r²SCAN run on Gd2C3 (space group I-43d) finished: Fermi-level DOS projected onto Gd 5d orbitals (per eV per Gd atom) = 0.16, Fermi-level DOS projected onto Gd 4f orbitals (per eV per Gd atom) = 0.024, Fermi-level DOS projected onto C 2p orbitals (per eV per C atom) = 0.075
r2SCAN+rVV10 run on K₃Pt₂S₄ (space group Cmcm) finished: ΔHf = -0.96 eV per atom
r²SCAN run on YbPd₅Ga₂ (space group I4/mmm) finished: occupation n_5d per Yb atom = 1.9, ytterbium 5d band centre (filled states only, Fermi level at zero) = -2.95 eV, occupation n_4f per Yb atom = 13.5, ytterbium 4f band centre (filled states only, Fermi level at zero) = -1.06 eV, occupation n_4d per Pd atom = 9.3, palladium 4d band centre (filled states only, Fermi level at zero) = -3.18 eV
r²SCAN run on Ca2ZrIr4Ge3 (space group P-4m2), 193Ir Mössbauer spectrum finished: mean IS (vs. metallic Ir) = 0.44 mm/s
r²SCAN run on Y₂Au₂Sn (space group P4₂/mnm) finished: plasma frequency = 3.34 eV, r.m.s. Fermi speed = 5.46 ×10⁵ m/s, λ × ρ0 = 26.3 ×10⁻¹⁶ Ω m², lowest plasma frequency ωp = 2.78 eV, ωp,max = 4.24 eV, resistivity–mean free path product along the best axis = 15.6 ×10⁻¹⁶ Ω m²
r²SCAN run on ScZr₂Fe (space group Immm) finished: fractional change in magnetic moment per fractional change in volume = 3.20, B = 89.8 GPa
r²SCAN run on Ca₃Y₂Sb₃O₁₄ (space group C2/m) finished: density of states at the Fermi energy including spin-orbit interaction = 0.22 per eV per atom
r²SCAN run on ScPtCu₄ (space group F4̄3m) finished: NN Cu–Cu separation = 2.41 Å, dNN(Pt–Cu) = 2.83 Å, dNN(Sc–Cu) = 2.84 Å
r2SCAN+SOC run on MnPtZn₂ (space group Fm3̄m) finished: Mn orbital moment for magnetization along the a axis = 0.019 μ_B, Pt orbital moment for magnetization along the a axis = 0.027 μ_B
r²SCAN run on ScZrB₄ (space group P6/mmm) finished: elastic constant C11 = 552 GPa, elastic constant C12 = 43.9 GPa, elastic constant C13 = 90.7 GPa, elastic constant C33 = 411 GPa, elastic constant C44 = 220 GPa
r²SCAN run on Rh2FeSb (space group I4/mmm) finished: real relative permittivity (n² − k²) at 633 nm = 7.0, ε2 at 633 nm = 22
r²SCAN run on La2InSn2 (space group P4/mbm) finished: density of states at the Fermi level = 0.55 per eV per atom
r²SCAN run on Y₂Ta₂GeSi (space group P4mm) finished: plasma frequency = 3.44 eV, r.m.s. Fermi speed = 5.52 ×10⁵ m/s, λ × ρ0 = 24.3 ×10⁻¹⁶ Ω m², lowest plasma frequency ωp = 1.99 eV, ωp,max = 3.97 eV, resistivity–mean free path product along the best axis = 18.6 ×10⁻¹⁶ Ω m²
r2SCAN+rVV10 shifted to the HSE06 gap run on C₁₄H₁₄N₆O (space group Cc) finished: photon energy hν at the 1 per micron onset of direct absorption = 5.84 eV, theoretical absorption onset relative to the band gap = 0.07 eV, photon energy hν at the 10 per micron onset of direct absorption = 5.96 eV, 589 nm absorption coefficient due to k-conserving transitions = 0.00 per μm, ideal solar conversion efficiency of a 0.5 micron thick PV cell without phonon-assisted absorption = 0.0 %
r²SCAN run on PtGeS (space group Pca2₁) finished: me* = 0.27 m_e
r2SCAN+SOC run on K₃Bi₂(PO₄)₃ (space group C2/c) finished: spin-splitting energy ΔE (VB) = 0.00 meV, spin-splitting parameter α of the valence band = 0.00 eV Å, conduction-band spin splitting Δc = 0.00 meV, spin-splitting strength α in the conduction band = 0.00 eV Å
r²SCAN run on Rh₂PdSn₂ (space group P4/mbm) finished: average interband ε₂ between 800 and 2500 nm = 28
r²SCAN run on ordered Hf₀.₅Zr₀.₅Rh (space group Cmcm) finished: Vzz(Hf) = 7.06 ×10²¹ V/m², asymmetry parameter η of the Hf EFG tensor = 0.28, magnitude of the Hf quadrupole coupling constant = 575 MHz, Hf NQR frequency ν_NQR (highest line) = 122 MHz, Vzz(Zr) = 1.92 ×10²¹ V/m², asymmetry parameter η of the Zr EFG tensor = 0.79
r2SCAN+U run on KTl₂NpBr₆ (space group P2₁/c) finished: dNN(Np–Br) = 2.91 Å, dNN(K–Br) = 3.23 Å, dNN(Tl–Br) = 3.28 Å
r2SCAN+U run on RaLa₃Ni₂O₈ (space group Amm2) finished: ΔHf = -2.77 eV per atom
r²SCAN run on Ca₂ScPt₇Si₃ (space group I4̄m2) (remark: metallic, and in good metals electrons carry most of the heat) finished: B/G = 2.68, speed of longitudinal sound waves = 4.46 km s⁻¹, transverse elastic wave velocity vt = 2.23 km s⁻¹, average speed of sound = 2.50 km s⁻¹, Debye temperature θD = 287 K, κ_min = 0.74 W m⁻¹ K⁻¹
r2SCAN+rVV10 run on In₂S (indium(I) sulfide) (space group P31m) finished: occupation n_5s per In atom = 1.4, indium 5s band centre (filled states only, Fermi level at zero) = -4.44 eV, occupation n_5p per In atom = 1.4, occupation n_3p per S atom = 4.6, sulfur 3p band centre (filled states only, Fermi level at zero) = -3.92 eV
r2SCAN+SOC run on BaPtCl₄ (space group I4̄m2) finished: spin-splitting energy ΔE (VB) = 27 meV, spin-splitting parameter α of the valence band = 0.14 eV Å, conduction-band spin splitting Δc = 32 meV
r²SCAN run on Na₂TiPoO₆ (space group R3) finished: average atomic basin volume of sodium from Bader analysis = 8.4 Å^3, average atomic basin volume of titanium from Bader analysis = 7.1 Å^3, average atomic basin volume of polonium from Bader analysis = 12.3 Å^3, average atomic basin volume of oxygen from Bader analysis = 15.8 Å^3